Computed values

r2SCAN+rVV10//rev-vdW-DF2 gives NH2 on Ti5Si3(0001) with mixed Si/Ti termination (1.44 nm² surface supercell) (remark: not checked against measurements; run without spin, with rev-vdW-DF2's change with spin added) an adlayer formation energy per adsorbate at 11.1/nm², with gaseous NH3 and H2 as reference states of -0.49 eV.

RPBE//rev-vdW-DF2 gives an adlayer of CuCp on Al/Cu-terminated θ-CuAl2(101) (1.88 nm² surface supercell) (remark: not checked against measurements; at best metastable in rev-vdW-DF2) an average formation energy per adsorbate at a coverage of 1.6 nm⁻², relative to bulk Cu and gas-phase CH4 and H2 of 6.59 eV, an average formation energy per adsorbate at a coverage of 2.1 nm⁻², relative to bulk Cu and gas-phase CH4 and H2 of 6.58 eV and an average formation energy per adsorbate at a coverage of 3.7 nm⁻², relative to bulk Cu and gas-phase CH4 and H2 of 7.00 eV.

r2SCAN+rVV10//rev-vdW-DF2 gives an adlayer of Me-amd on Al/Ru-terminated RuAl(110) (1.01 nm² cell, Me-amd: N,N'-dimethylacetamidinate) (remark: not checked against measurements; the slab's lower magnetic state isn't used) a coverage-dependent average formation energy per adsorbate, θ = 1.0 nm⁻², relative to CH4, NH3 and H2 in the gas phase of 3.30 eV, a coverage-dependent average formation energy per adsorbate, θ = 2.0 nm⁻², relative to CH4, NH3 and H2 in the gas phase of 3.25 eV, a coverage-dependent average formation energy per adsorbate, θ = 3.0 nm⁻², relative to CH4, NH3 and H2 in the gas phase of 3.40 eV and a coverage-dependent average formation energy per adsorbate, θ = 3.9 nm⁻², relative to CH4, NH3 and H2 in the gas phase of 3.66 eV.

r2SCAN+rVV10//rev-vdW-DF2 predicts that an overlayer of CH3O on Al-terminated Ni2Al3(10-11) (1.21 nm² surface supercell) (remark: not checked against measurements; the surface itself rearranges; at best metastable in rev-vdW-DF2; may be far too high, as forms that rebuild the surface were set aside) has a coverage-dependent average formation energy per adsorbate, θ = 13.2 nm⁻², relative to CH4, H2O and H2 in the gas phase of 0.49 eV.

r2SCAN+rVV10//rev-vdW-DF2 gives a layer of adsorbed methylcyclopentadienyl on Rh(100) (1.82 nm² surface supercell) (remark: not checked against measurements; a forced packing, past saturation) an adlayer formation energy per adsorbate at 3.3/nm², with gaseous CH4 and H2 as reference states of 5.00 eV.

RPBE//rev-vdW-DF2 gives an adlayer of MoCp on Si-terminated Mo5Si3(110) (1.01 nm² cell) (remark: not checked against measurements; at best metastable in rev-vdW-DF2; a forced packing, past saturation; the program warned about an electronic state) an average formation energy per adsorbate at a coverage of 6.0 nm⁻², relative to bulk Mo and gas-phase CH4 and H2 of 8.18 eV.

RPBE//rev-vdW-DF2 gives an overlayer of CH3O on Al-terminated NiAl(100) (1.0 nm² surface supercell) (remark: not checked against measurements) a coverage-dependent average formation energy per adsorbate, θ = 1.0 nm⁻², relative to CH4, H2O and H2 in the gas phase of -0.16 eV, a coverage-dependent average formation energy per adsorbate, θ = 4.0 nm⁻², relative to CH4, H2O and H2 in the gas phase of -0.06 eV, a coverage-dependent average formation energy per adsorbate, θ = 6.0 nm⁻², relative to CH4, H2O and H2 in the gas phase of 0.04 eV, a coverage-dependent average formation energy per adsorbate, θ = 7.0 nm⁻², relative to CH4, H2O and H2 in the gas phase of 0.12 eV, a coverage-dependent average formation energy per adsorbate, θ = 8.0 nm⁻², relative to CH4, H2O and H2 in the gas phase of 0.24 eV and a coverage-dependent average formation energy per adsorbate, θ = 9.0 nm⁻², relative to CH4, H2O and H2 in the gas phase of 0.36 eV.

rev-vdW-DF2 predicts that an adlayer of Cp on Al/Cu-terminated η2-CuAl(001) (axes b < c < a) (1.23 nm² surface supercell) (remark: not checked against measurements) has an adlayer formation energy per adsorbate at 5.7/nm², with gaseous CH4 and H2 as reference states of 5.95 eV.

RPBE//rev-vdW-DF2 gives an adlayer of acac on Pt(111) (1.29 nm² cell, acac: acetylacetonate) (remark: not checked against measurements; at best metastable in rev-vdW-DF2) a coverage-dependent average formation energy per adsorbate, θ = 6.2 nm⁻², relative to CH4, H2O and H2 in the gas phase of 8.55 eV.

optB88-vdW//rev-vdW-DF2 gives an adlayer of atomic Cl on Al-terminated D023-ZrAl3(110) (1.47 nm² surface supercell) (remark: not checked against measurements) an E_f per adsorbate at 0.7 nm⁻² (average, referenced to Cl2(g)) of -2.73 eV, an E_f per adsorbate at 2.7 nm⁻² (average, referenced to Cl2(g)) of -2.63 eV, an E_f per adsorbate at 4.1 nm⁻² (average, referenced to Cl2(g)) of -2.52 eV, an E_f per adsorbate at 5.4 nm⁻² (average, referenced to Cl2(g)) of -2.46 eV, an E_f per adsorbate at 6.8 nm⁻² (average, referenced to Cl2(g)) of -2.43 eV and an E_f per adsorbate at 8.2 nm⁻² (average, referenced to Cl2(g)) of -2.36 eV.

optB88-vdW//rev-vdW-DF2 predicts that adsorbed layer of F atoms on Ir(100) (1.19 nm² surface supercell) (remark: a forced packing, past saturation) has an E_f per adsorbate at 23.5 nm⁻² (average, referenced to F2(g)) of -1.34 eV.